PBE gives face-centered cubic Nb (remark: doubtful: the cell is unstable against strain in DFT) a c11 of -16.76 GPa, a c12 of 254.6 GPa and a c44 of -50.36 GPa.